First-principles data

[LDA] MnPd3B2C2 (P-6m2): volume = 9.9 Å³/atom
[MACE-MPA-0 (machine-learned potential)] Li3Co2TaO6 (C2/m): lowest optical phonon at the zone centre (negative if imaginary) = 56.68 cm⁻¹
[r2SCAN] Zr2HfCN2 (P3m1) (remark: doubtful: it includes the strain energy of another functional's geometry): formation energy = -1.74 eV/atom
[PBE] ordered Ga0.5Al0.5Bi (P3m1), -1.5% uniaxial strain along [0001]: density of states within about 0.2 eV of the Fermi level = 0.043 states/eV per atom, energy relative to the unstrained cell = 1.781 meV/atom, uniaxial stress, positive in tension = -1.113 GPa
[BLYP+D3(BJ)] zinc-blende AlP: volume = 20.5 Å³/atom
[LDA] Hg2PI (P3m1): volume = 29.8 Å³/atom
[r2SCAN+D3(BJ)] YCl (R-3m): mean Fermi velocity = 0.958 10⁵ m/s
[PBEsol] MnNbSn2 (P2_1): density = 8.577 g/cm³, mean distance to the nearest neighbour = 2.712 Å, lattice constant a = 5.325 Å, lattice constant b = 5.257 Å, lattice constant c = 5.331 Å, β of the conventional cell = 91.49 °
[PBE] CoNi2Cu3Sn2 (Pm), +1.5% uniaxial strain along [100]: density of states within about 0.2 eV of the Fermi level = 0.599 states/eV per atom
[PBE] NiAu (P-6m2): net magnetic moment = 0.19 μB/atom
[vdW-DF-C09] ordered Hf0.5Zr0.5N (P-6m2), +3.6% uniaxial strain along [0001], other dimensions held: density of states within about 0.2 eV of the Fermi level = 0.326 states/eV per atom, energy relative to the unstrained cell = 25.81 meV/atom, uniaxial stress, positive in tension = 18.25 GPa
[r2SCAN] Zr2PtNiSn2 (R3m), -1.5% uniaxial strain along [1-100]: hole mass (harmonic mean over directions) = 0.531 m_e
[PBE] tetragonal SrRuO3 (I4/mcm), +1.5% biaxial strain in the (001) plane: net magnetic moment = 0.34 μB/atom; vs experimental value: unstrained SrRuO3 (orthorhombic): saturation moment per atom 0.28 μB (low temperature)
[PBE] W2Co3P (P6_3/mmc): formation energy = -0.28 eV/atom
[PBEsol] In5Te3S2 (I4/mmm): volume = 26.6 Å³/atom
[PBE] Mn2SeSO8 (Amm2), -1% biaxial strain in the (001) plane: volume = 13.0 Å³/atom
[LDA] WHfV2O8 (Cmmm), on the lattice of WTiV2O8 (remark: doubtful): density of states within about 0.4 eV of the Fermi level = 0.548 states/eV per atom, spin polarisation near the Fermi level = 26.27 %
[r2SCAN+rVV10] PtS2 (P-3m1), +1.6% uniaxial strain along [1-100] (remark: doubtful: it relaxed to a cell whose proportions differ from the given one's by over 8%): energy relative to the unstrained cell = 2.433 meV/atom, uniaxial stress, positive in tension = 2.619 GPa
[PBEsol] Mg6S2Se3Te (P3m1): volume = 26.0 Å³/atom
[mBJ] PbZrO3 (Pnma): calculated band gap = 3.55 eV
[LDA] Hf2TiS6 (C2/m), +1% biaxial strain in the (001) plane: volume = 19.9 Å³/atom
[PBEsol] Au2BiScO4 (P-3m1), on the lattice of Au2BiGaO4: calculated smallest direct gap = 1.051 eV
[PBE+U] CaNi2O3 (Immm): volume = 10.8 Å³/atom
[PET-OMAD-S (machine-learned potential)] BaSrHf2O6 (Pmm2), +2.4% uniaxial strain along [001]: energy relative to the unstrained cell = 5.265 meV/atom, uniaxial stress, positive in tension = 4.964 GPa
[AM05] CoRhAl2 (P4/mmm), on the lattice of CoNiAl2: net magnetic moment = 0.04 μB/atom
[PET-OMat-S (machine-learned potential)] Ti2TaNbRu4 (P4/mmm), +2% biaxial strain in the (001) plane, other dimensions held: energy relative to the unstrained cell = 17.40 meV/atom, mean in-plane stress, positive in tension = 8.709 GPa
[PBEsol] Au3CuSn4 (Pmma), +1% uniaxial strain along [001]: lattice constant a = 5.439 Å, lattice constant b = 4.203 Å, lattice constant c = 15.11 Å, density = 10.86 g/cm³, mean distance to the nearest neighbour = 2.739 Å, shortest distance from Cu to its first shell of neighbours = 2.664 Å
[r2SCAN] RuAsP (Pmn21): calculated smallest direct gap = 1.020 eV
[LDA] ordered CdTe0.75Se0.25 (P-43m): shear modulus (Hill average) = 15.26 GPa, Young's modulus (Hill average) = 41.45 GPa, elastic constant C11 = 60.97 GPa, elastic constant C12 = 42.64 GPa, elastic constant C44 = 21.47 GPa
[PBEsol] PbSiC2 (P-4m2): hole mass (harmonic mean over directions) = 0.249 m_e
[BLYP] InCuH2O2 (P-4m2), at 4 GPa: volume = 11.2 Å³/atom
[PBE] MgSnN2 (P-6m2): volume = 13.3 Å³/atom